When orthorhombic manganese monoxide (MnO) (space group #61) is calculated with r2SCAN+U, the crystal density is 4.23 g/cm3 and the energy above the convex hull of competing phases is 38 meV/atom. In the lab, MnO (Fm-3m) shows a density of 5.39 g/cm³ (single crystal, 298 K).
When CoGe7 (space group R-3m) is calculated with r2SCAN meta-GGA, the crystal density is 5.80 g/cm3, the energy above the convex hull of competing phases is 90 meV/atom, the E_coh per atom is 3.92 eV per atom and the DOS at the Fermi level is 0.32 per eV per atom.
When tetragonal MgMoF8 (magnesium molybdenum fluoride) (space group #113) is calculated with r2SCAN+rVV10, the ΔEf is -3.0 eV per atom.
We ran PBEsol+DMFT at 600 K with a fixed double counting, paramagnetic on TiVN2 (space group R-3m) and found that its DMFT spectral gap in the paramagnetic state is 0.0 eV, its DMFT mass enhancement is 1.63, its electronic specific heat coefficient γ per formula unit from dynamical mean-field theory is 8.6 mJ/(mol K²), its highest DMFT-calculated instantaneous local moment along the quantization axis is 1.87 μB and its maximum persistent local magnetic moment along one axis in the paramagnetic state (DMFT) is 0.60 μB.
When perovskite LiNiH3 is calculated with r2SCAN meta-GGA, the net Bader charge of hydrogen is -0.38 e.
We ran r2SCAN meta-GGA on monoclinic GaSiO2(BO3) (space group #15) and found that its ΔEf is -2.5 eV per atom.
We ran r2SCAN+U on cubic Fe3MoO6 (iron molybdenum oxide) (space group #206) and found that its crystal density is 5.48 g/cm3.
We ran r2SCAN meta-GGA on monoclinic La-Ni compound La5Ni2 (space group #15) and found that its crystal density is 6.61 g/cm3, its energy above the convex hull of competing phases is 2 meV/atom, its E_coh per atom is 4.32 eV per atom and its DOS at the Fermi level is 1.04 per eV per atom.
When ScSbS3 (space group P21/m) is calculated with r2SCAN+rVV10, the magnetic moment per atom is 0.0 μB per atom.
We ran r2SCAN meta-GGA on tetragonal NdMn2Ge2 (neodymium manganese germanide) (space group #139) and found that its ΔEf is -0.6 eV per atom.
When tetragonal CaV2P2 (calcium vanadium phosphide) (space group #139) is calculated with r2SCAN meta-GGA, the ΔEf is -1.0 eV per atom.
When triclinic AuHfTiO5 (gold hafnium titanium oxide) (space group #2) is calculated with r2SCAN+U, the ΔEf is -2.7 eV per atom.